hexagonal osmium in P63/mmc, Fe on Os's site at the I2 stacking fault on (0001) by r²SCAN (remark: this method missed its lab check) => change in the fault energy per 1% of sites (estimated for a dilute random solution) -14.1 mJ/m²